Calculated properties

TaFeAgO6 in P312 by rMS-RPBEl => density of states within about 0.2 eV of the Fermi energy 0.343 states/eV per atom, spin polarization near EF 36.02 %, largest on-site spin moment 2.276 μ_B
Ni2B in I4/mcm, +2.25% shear strain between [001] and [100] by PBEsol => density of states within about 0.2 eV of the Fermi energy 0.611 states/eV per atom, elastic strain energy 1.316 meV atom⁻¹, shear stress 2.201 GPa
tetragonal Co2NiSn intermetallic in P4/mmm by r²SCAN => density of states within about 0.2 eV of the Fermi energy 0.826 states/eV per atom, average vF 3.185 10⁵ m/s, spin polarization near EF -44.12 %, largest on-site spin moment 1.718 μ_B
tetragonal AuPd4 intermetallic in I4/mmm by vdW-DF3-opt2 => density of states within about 0.2 eV of the Fermi energy 1.687 states/eV per atom
monoclinic Sr5Pt4 intermetallic in C2/m, with the lattice vectors of Ca5Pt4 by r²SCAN (remark: doubtful) => density of states within about 0.2 eV of the Fermi energy 0.254 states/eV per atom
Sc3AlO in Pm-3m, +3% biaxial strain in the (111) plane, other dimensions held by r2SCAN-L => density of states within about 0.2 eV of the Fermi energy 0.768 states/eV per atom, elastic strain energy 21.19 meV atom⁻¹, avg. in-plane stress (+ = tension) 6.905 GPa
orthorhombic MoRu3 intermetallic in Pmm2, +1% uniaxial deformation along [010] by r²SCAN => density of states within about 0.2 eV of the Fermi energy 0.889 states/eV per atom, average vF 4.706 10⁵ m/s, elastic strain energy 2.156 meV atom⁻¹, tension-positive uniaxial stress 5.106 GPa
Ti3Co5Al2 in P4/mmm, +1.2% biaxial strain in the (001) plane by r²SCAN => density of states within about 0.2 eV of the Fermi energy 0.355 states/eV per atom, spin polarization near EF 82.83 %, largest on-site spin moment 1.328 μ_B
rhombohedral VTe2 (vanadium telluride) in R3m, under an applied pressure of 0.5 GPa by HSE06+D3(BJ) => density of states within about 0.2 eV of the Fermi energy 0.121 states/eV per atom, spin polarization near EF 92.38 %, largest on-site spin moment 1.453 μ_B
rhombohedral VB3 (vanadium boride) in R-3m, +1.6% uniaxial deformation along [1-100] by r²SCAN => density of states within about 0.2 eV of the Fermi energy 0.158 states/eV per atom, elastic strain energy 3.250 meV atom⁻¹, tension-positive uniaxial stress 8.516 GPa
antiperovskite FeCo3N, +2.4% uniaxial deformation along [110] by PBEsol => density of states within about 0.2 eV of the Fermi energy 0.814 states/eV per atom, spin polarization near EF -68.88 %, largest on-site spin moment 3.042 μ_B, magnetocrystalline anisotropy per atom (positive favours an easy axis over an easy plane) 0.009 meV atom⁻¹, magnetocrystalline anisotropy energy per unit volume (positive values favor an easy axis) 0.146 MJ/m³, orbital moment of the most magnetic element 0.079 μ_B
HfZnGa2 in P4/mmm by HSEsol => density of states within about 0.2 eV of the Fermi energy 0.221 states/eV per atom, average vF 10.04 10⁵ m/s
orthorhombic CeAuOS in Cmme, [010]–[001] shear strain: +1.8% by r²SCAN => density of states within about 0.2 eV of the Fermi energy 1.808 states/eV per atom, spin polarization near EF 87.14 %, largest on-site spin moment 0.728 μ_B
tetragonal TiRh6Ga intermetallic in P4/mmm by r2SCAN-L => density of states within about 0.2 eV of the Fermi energy 0.819 states/eV per atom
Pt2Te3 in R-3m by vdW-DF => density of states within about 0.2 eV of the Fermi energy 0.281 states/eV per atom
Ti5CN4 in R-3m by LDA => density of states within about 0.2 eV of the Fermi energy 0.373 states/eV per atom
orthorhombic In2Ga3As2Bi3 in Imm2, +1.5% (001) biaxial strain by LDA => density of states within about 0.2 eV of the Fermi energy 0.106 states/eV per atom
monoclinic Ag2BiGaSe4 (silver bismuth gallium selenide) in C2/m by PBEsol => density of states within about 0.2 eV of the Fermi energy 0.210 states/eV per atom
orthorhombic Sc5AsBi4 in Immm by r²SCAN => density of states within about 0.2 eV of the Fermi energy 0.167 states/eV per atom
tetragonal Sc5Sb4Se in I4/m, with the lattice vectors of Sc5Sb4Te by r²SCAN => density of states within about 0.2 eV of the Fermi energy 0.274 states/eV per atom, Hill shear modulus 40.94 GPa, isotropic Young's modulus in the Voigt–Reuss–Hill (VRH) scheme 100.6 GPa, elastic stiffness constant C11 127.8 GPa, elastic stiffness constant C12 33.13 GPa, elastic stiffness constant C13 22.37 GPa
tetragonal WGa8 intermetallic in I4/mmm by r2SCAN+SOC => density of states within about 0.2 eV of the Fermi energy 0.449 states/eV per atom
orthorhombic Fe3Ni intermetallic in Immm, with the lattice vectors of Fe3Pt by mBEEF => density of states within about 0.2 eV of the Fermi energy 0.748 states/eV per atom, average vF 3.564 10⁵ m/s, spin polarization near EF -60.55 %, largest on-site spin moment 2.948 μ_B
InSc2CSn in P4/mmm, on the lattice of AgSc2CSn by LAK => density of states within about 0.2 eV of the Fermi energy 0.356 states/eV per atom
rhombohedral RuNi3Rh3Al intermetallic in R3m by PBEsol => density of states within about 0.2 eV of the Fermi energy 1.331 states/eV per atom